First-principles data

Crystal  Space group  System  Theory  Result
Zn2CdS3  I-4m2, tetragonal  -  GGA-PBE  lattice constant a 3.949 Å; lattice constant c 16.96 Å; density 4.261 g/cm³; mean distance to the nearest neighbour 2.401 Å; shortest distance between two atoms 2.372 Å
VTiO4  I-4m2, tetragonal  -  GGA-PBE  lattice constant a 3.771 Å; lattice constant c 9.576 Å; density 3.970 g/cm³; mean distance to the nearest neighbour 1.929 Å; mean distance from V to its 6 nearest neighbours 1.932 Å
PtIrGe2  Pmn2_1, orthorhombic  -  DFT-LDA  lattice constant a 3.647 Å; lattice constant b 5.490 Å; lattice constant c 6.141 Å; density 14.38 g/cm³; mean distance to the nearest neighbour 2.452 Å; shortest distance between two atoms 2.438 Å
ordered Hf0.6Zr0.4Se2  P-3m1, trigonal  Sb_Se defect (site 1 of 5), 1 in 30  r2SCAN+D3(BJ)  lattice constant a 3.766 Å; lattice constant c 30.86 Å; mean distance from the doped site to its 3 nearest neighbours 2.875 Å; change in volume per atom -0.261 %
YScInN3  P3m1  Sr substituting for Y, 1 in 4  GGA-PBE  lattice constant a 3.371 Å; lattice constant c 8.126 Å; mean distance from the doped site to its 6 nearest neighbours 2.510 Å; change in volume per atom 1.869 %
Sn3MgO4  Pmm2, orthorhombic  -  r2SCAN+D3(BJ)  lattice constant a 3.780 Å; lattice constant b 7.610 Å; lattice constant c 4.752 Å
NiPdSi  P-62m, hexagonal  -  r²SCAN  lattice constant a 6.080 Å; lattice constant c 3.503 Å
Cu2LaGe2  I4/mmm, tetragonal  Al_Ge defect, 25% Al  r²SCAN  lattice constant a 4.243 Å; lattice constant c 10.12 Å; mean distance from the doped site to its 5 nearest neighbours 2.478 Å; change in volume per atom 0.831 %